Simulation summary

r2SCAN0 run on carobbiite (potassium fluoride) finished: TO phonon at Γ = 197 cm⁻¹; vs expt.: zone-centre TO phonon = 191 cm⁻¹ (table mostly at 300 K)
r2SCAN+D4 run on B1 strontium sulfide finished: TO phonon at Γ = 188 cm⁻¹; vs expt.: zone-centre TO phonon = 185 cm⁻¹
DFT (PBEsol) run on tetragonal bismuth oxide bromide (P4/nmm) (remark: the highest polar mode's) finished: TO phonon at Γ = 461 cm⁻¹
PBE+U run on monoclinic lanthanum vanadate (remark: the highest polar mode's) finished: TO phonon at Γ = 849 cm⁻¹
PBE+D3 run on zinc-blende ZnSe (F-43m) finished: TO phonon at Γ = 208 cm⁻¹; vs expt.: zone-centre TO phonon = 203 cm⁻¹ (zincblende, Raman scattering)
DFT (PBEsol) run on wakefieldite (yttrium orthovanadate) (remark: the highest polar mode's) finished: TO phonon at Γ = 816 cm⁻¹
BLYP run on holmium phosphate (I41/amd) (remark: the highest polar mode's) finished: TO phonon at Γ = 989 cm⁻¹
MS2 run on magnesium oxide (Fm-3m) finished: TO phonon at Γ = 399 cm⁻¹; vs expt.: zone-centre TO phonon = 398 cm⁻¹ (rock-salt)
vdW-DF-cx run on NaCl-type sodium bromide finished: TO phonon at Γ = 140 cm⁻¹; vs expt.: zone-centre TO phonon = 134 cm⁻¹ (infrared reflectivity oscillator fit)
r2SCAN+D3 run on chalcopyrite CuGaS2 (I-42d) (remark: the highest polar mode's) finished: TO phonon at Γ = 369 cm⁻¹
DFT (PBE) run on K2CrO4 (Pnma) (remark: the highest polar mode's) finished: TO phonon at Γ = 930 cm⁻¹
r2SCAN+U run on Ba2CuTeO6 (C2/m) (remark: the highest polar mode's) finished: TO phonon at Γ = 711 cm⁻¹